Simulation summary

AlAs, Be–H defect pair (Be<sub>Al</sub>–H<sub>i</sub>), charge 0, atom: As with 1 Be at 2.23 Å and 3 Al at 2.46 Å, 2.2 Å from the defect by HSE06 ΔSCF on r2SCAN geometries (remark: such values missed their lab check; one k-point can split like atoms by about 0.3 eV) → core-level As 3d binding-energy shift (relative to the perfect crystal) -0.13 eV
GaAs, Mg–O defect pair (MgGa–OAs), charge -2, atom: As with 3 Ga at 2.42 to 2.44 Å and 1 Mg at 2.69 Å, 2.7 Å from the defect by HSE06 ΔSCF on r2SCAN geometries (remark: such values missed their lab check; one k-point can split like atoms by about 0.3 eV) → core-level As 3d binding-energy shift (relative to the perfect crystal) -0.90 eV